Simulation summary

Within r2SCAN meta-GGA, an O atom (bonded to 2 Ga and 1 Zn; 2.68 Å from the defect) at an O vacancy (charge 0; the missing O was bonded to 1 In and 2 Ga; nearest metals Ga at 1.6 Å, Ga at 1.6 Å, In at 2.9 Å, Ga at 3.1 Å and Zn at 3.1 Å) in a-InGaZnO (In:Ga:Zn = 1:2:1) (remark: not checked against measurements; a learned potential made the glass; with the core hole its sign may differ) is found to have an initial-state O 1s core-level binding energy shift relative to the O average in the defect-free film of 0.39 eV and an initial-state chemical shift of the O 1s XPS binding energy from the same atom's defect-free value of 0.13 eV.

Within r2SCAN meta-GGA, an O atom (bonded to 4 In and 1 Zn; 3.38 Å from the defect) at interstitial H (charge +1; as a hydroxyl; nearest metals Zn at 2.4 Å, Zn at 2.5 Å, In at 2.6 Å, Zn at 2.6 Å and Zn at 3.0 Å) in amorphous In-Zn-O with In:Zn = 2:1 (remark: not checked against measurements; a learned potential made the glass; without the cell's charged background, about 0.2 eV higher per unit of positive charge; with the core hole its sign may differ) is found to have an initial-state O 1s core-level binding energy shift relative to the O average in the defect-free film of 0.22 eV and an initial-state chemical shift of the O 1s XPS binding energy from the same atom's defect-free value of 0.14 eV.

Within r2SCAN meta-GGA, an O atom (bonded to 2 In and 2 Ga; to 1 In and 2 Ga without the defect; 3.24 Å from the defect) at an O vacancy (charge 0; the missing O was bonded to 2 In and 1 Ga; nearest metals Ga at 1.6 Å, In at 1.7 Å, In at 2.7 Å, In at 2.9 Å and Ga at 3.4 Å) in amorphous In-Ga-O with In:Ga = 1:2 (remark: not checked against measurements; a learned potential made the glass; with the core hole its sign may differ) is found to have an initial-state O 1s core-level binding energy shift relative to the O average in the defect-free film of 0.55 eV and an initial-state chemical shift of the O 1s XPS binding energy from the same atom's defect-free value of 0.11 eV.

An O atom (bonded to 2 Ga; to 2 Ga and 1 Zn without the defect; 1.48 Å from the defect) at interstitial H (charge -1; as a hydroxyl; nearest metals Zn at 2.5 Å, Ga at 2.5 Å, Ga at 2.6 Å, Ga at 2.6 Å and Ga at 2.8 Å) in amorphous Ga-Zn oxide (Ga:Zn = 5:1) was studied in r2SCAN meta-GGA (remark: not checked against measurements; a learned potential made the glass; metals trap two of the electrons; without the cell's charged background, about 0.2 eV higher per unit of positive charge; with the core hole its sign may differ), where its initial-state O 1s core-level binding energy shift relative to the O average in the defect-free film equals -0.14 eV and its initial-state chemical shift of the O 1s XPS binding energy from the same atom's defect-free value equals -0.39 eV.

An O atom (bonded to 1 In, 1 Ga and 1 Zn; 3.94 Å from the defect) at an O vacancy (charge +2; the missing O was bonded to 4 Zn; nearest metals Zn at 2.3 Å, Zn at 2.4 Å, Zn at 2.4 Å, Zn at 3.3 Å and Zn at 3.4 Å) in amorphous InGaZnO4 was studied in r2SCAN meta-GGA (remark: not checked against measurements; a learned potential made the glass; without the cell's charged background, about 0.2 eV higher per unit of positive charge; with the core hole its sign may differ), where its initial-state O 1s core-level binding energy shift relative to the O average in the defect-free film equals -0.58 eV and its initial-state chemical shift of the O 1s XPS binding energy from the same atom's defect-free value equals 0.15 eV.

Within r2SCAN meta-GGA, an O atom (bonded to 3 In and 1 Ga; 3.97 Å from the defect) at an O vacancy (charge +2; the missing O was bonded to 4 In; nearest metals In at 2.0 Å, In at 2.3 Å, In at 2.5 Å, In at 2.6 Å and In at 3.1 Å) in a-InGaZnO (In:Ga:Zn = 4:1:1) (remark: not checked against measurements; a learned potential made the glass; includes a lasting rearrangement of the glass; without the cell's charged background, about 0.2 eV higher per unit of positive charge; with the core hole its sign may differ) is found to have an initial-state O 1s core-level binding energy shift relative to the O average in the defect-free film of 0.49 eV and an initial-state chemical shift of the O 1s XPS binding energy from the same atom's defect-free value of 0.48 eV.

An O atom (bonded to 1 In and 2 Ga; 3.28 Å from the defect) at an O vacancy holding one H (charge -1; as H on metal; the missing O was bonded to 3 Ga; nearest metals Ga at 1.6 Å, Ga at 1.7 Å, Ga at 2.1 Å, Ga at 3.4 Å and Ga at 3.5 Å) in amorphous In-Ga-Zn oxide (In:Ga:Zn = 1:4:1) was studied in r2SCAN meta-GGA (remark: not checked against measurements; a learned potential made the glass; metals trap two of the electrons, and in HSE06 such forms are almost never as stable as charge +1; without the cell's charged background, about 0.2 eV higher per unit of positive charge; with the core hole its sign may differ), where its initial-state O 1s core-level binding energy shift relative to the O average in the defect-free film equals -0.60 eV and its initial-state chemical shift of the O 1s XPS binding energy from the same atom's defect-free value equals -0.25 eV.

Within r2SCAN meta-GGA, an O atom (bonded to 1 In, 1 Ga and 2 Zn; 3.62 Å from the defect) at interstitial H (charge +1; as a hydroxyl; nearest metals Zn at 2.3 Å, Zn at 2.4 Å, Zn at 2.6 Å, In at 2.8 Å and Zn at 3.0 Å) in a-InGaZnO (In:Ga:Zn = 5:1:3) (remark: not checked against measurements; a learned potential made the glass; without the cell's charged background, about 0.2 eV higher per unit of positive charge; with the core hole its sign may differ) is found to have an initial-state O 1s core-level binding energy shift relative to the O average in the defect-free film of 0.07 eV and an initial-state chemical shift of the O 1s XPS binding energy from the same atom's defect-free value of 0.28 eV.

Within r2SCAN meta-GGA, an O atom (neighbours Zn at 1.97 Å (which has 4 O), Zn at 2.05 Å (4 O), Zn at 2.07 Å (5 O), In at 2.10 Å (6 O)) in amorphous In-Zn-O with In:Zn = 1:2 (quenched sample no. 5, free of defects) (remark: not checked against measurements; a learned potential made the glass) is found to have an initial-state O 1s core-level binding energy shift relative to the O average in the defect-free film of -0.33 eV.

An O atom (bonded to 4 Zn; 3.11 Å from the defect) at interstitial H (charge -1; as a hydroxyl; nearest metals Zn at 2.2 Å, Zn at 2.4 Å, Zn at 2.5 Å, Zn at 2.6 Å and Zn at 2.7 Å) in amorphous Ga-Zn-O with Ga:Zn = 1:2 was studied in r2SCAN meta-GGA (remark: not checked against measurements; a learned potential made the glass; metals trap two of the electrons, and in HSE06 such forms are almost never as stable as charge +1; includes a lasting rearrangement of the glass; without the cell's charged background, about 0.2 eV higher per unit of positive charge; with the core hole its sign may differ), where its initial-state O 1s core-level binding energy shift relative to the O average in the defect-free film equals 0.19 eV and its initial-state chemical shift of the O 1s XPS binding energy from the same atom's defect-free value equals 0.16 eV.

An O atom (bonded to 1 Ga and 3 Zn; 2.70 Å from the defect) at interstitial H (charge -1; as a hydroxyl; nearest metals Zn at 2.4 Å, Zn at 2.5 Å, Zn at 2.5 Å, Zn at 2.6 Å and Ga at 2.8 Å) in amorphous Ga-Zn-O with Ga:Zn = 1:5 was studied in r2SCAN meta-GGA (remark: not checked against measurements; a learned potential made the glass; metals trap two of the electrons, and in HSE06 such forms are almost never as stable as charge +1; includes a lasting rearrangement of the glass; without the cell's charged background, about 0.2 eV higher per unit of positive charge; with the core hole its sign may differ), where its initial-state O 1s core-level binding energy shift relative to the O average in the defect-free film equals 0.24 eV and its initial-state chemical shift of the O 1s XPS binding energy from the same atom's defect-free value equals 0.11 eV.

An O atom (bonded to 4 Ga; to 3 Ga without the defect; 2.51 Å from the defect) at interstitial H (charge -1; as H on metal; nearest metals Ga at 1.6 Å, Ga at 1.8 Å, Ga at 3.3 Å, Ga at 3.3 Å and Ga at 3.4 Å) in amorphous Ga2O3 was studied in r2SCAN meta-GGA (remark: not checked against measurements; a learned potential made the glass; usually not the lowest form at this charge; without the cell's charged background, about 0.2 eV higher per unit of positive charge; with the core hole its sign may differ), where its initial-state O 1s core-level binding energy shift relative to the O average in the defect-free film equals 0.21 eV and its initial-state chemical shift of the O 1s XPS binding energy from the same atom's defect-free value equals 0.20 eV.

Within r2SCAN meta-GGA, an O atom (bonded to 2 In and 1 Zn; to 2 In, 1 Ga and 1 Zn without the defect; 3.31 Å from the defect) at an O vacancy (charge 0; the missing O was bonded to 2 In, 1 Ga and 1 Zn; nearest metals Zn at 1.5 Å, Ga at 1.6 Å, In at 2.7 Å, In at 2.7 Å and Zn at 3.2 Å) in a-InGaZnO (In:Ga:Zn = 2:1:2) (remark: not checked against measurements; a learned potential made the glass; with the core hole its sign may differ) is found to have an initial-state O 1s core-level binding energy shift relative to the O average in the defect-free film of -0.53 eV and an initial-state chemical shift of the O 1s XPS binding energy from the same atom's defect-free value of -0.18 eV.

Within r2SCAN meta-GGA, an O atom (bonded to 2 In and 2 Ga; 3.72 Å from the defect) at an O vacancy with two H 2.1 and 4.1 Å away (charge +2; as one H on metal and a hydroxyl; the missing O was bonded to 1 In and 2 Ga; the metals nearest to the vacant site are Ga at 2.4 Å, In at 2.5 Å, Ga at 2.6 Å, In at 3.2 Å and In at 3.3 Å) in a-InGaZnO (In:Ga:Zn = 3:2:1) (remark: not checked against measurements; a learned potential made the glass; without the cell's charged background, about 0.2 eV higher per unit of positive charge; with the core hole its sign may differ) is found to have an initial-state O 1s core-level binding energy shift relative to the O average in the defect-free film of 0.64 eV and an initial-state chemical shift of the O 1s XPS binding energy from the same atom's defect-free value of 0.18 eV.

Within r2SCAN meta-GGA, an O atom (bonded to 2 In and 2 Zn; 2.88 Å from the defect) at an O vacancy holding one H (charge -1; as H on metal; the missing O was bonded to 1 In and 3 Zn; nearest metals Zn at 1.7 Å, Zn at 1.9 Å, In at 2.1 Å, Zn at 2.6 Å and Zn at 2.9 Å) in amorphous In-Zn oxide (In:Zn = 1:5) (remark: not checked against measurements; a learned potential made the glass; it may ionize in a larger cell; metals trap two of the electrons, and in HSE06 such forms are almost never as stable as charge +1; without the cell's charged background, about 0.2 eV higher per unit of positive charge; with the core hole its sign may differ) is found to have an initial-state O 1s core-level binding energy shift relative to the O average in the defect-free film of 0.45 eV and an initial-state chemical shift of the O 1s XPS binding energy from the same atom's defect-free value of -0.08 eV.

Within r2SCAN meta-GGA, an O atom (bonded to 1 In, 1 Ga and 2 Zn; to 1 In and 2 Zn without the defect; 2.61 Å from the defect) at interstitial H (charge -1; as H on metal; nearest metals Zn at 1.6 Å, Zn at 1.7 Å, Ga at 2.5 Å, Zn at 2.5 Å and Ga at 3.0 Å) in amorphous In-Ga-Zn oxide (In:Ga:Zn = 2:1:3) (remark: not checked against measurements; a learned potential made the glass; usually not the lowest form at this charge; without the cell's charged background, about 0.2 eV higher per unit of positive charge; with the core hole its sign may differ) is found to have an initial-state O 1s core-level binding energy shift relative to the O average in the defect-free film of -0.32 eV and an initial-state chemical shift of the O 1s XPS binding energy from the same atom's defect-free value of 0.21 eV.